Computed values

At the r2SCAN+rVV10 level, polar orthorhombic (Pca21) ZrO2 with Ce on 6.25% of the cation sites (clamped to the polar phase's (111) plane at -2% biaxial strain, in its own lowest orientation, one quasi-random Zr30Ce2O64 cell) (remark: not checked against measurements) shows a min(a_pc, b_pc, c_pc) of 5.064 Å, a middle pseudocubic lattice parameter of 5.080 Å and a longest edge of the pseudocubic cell of 5.238 Å.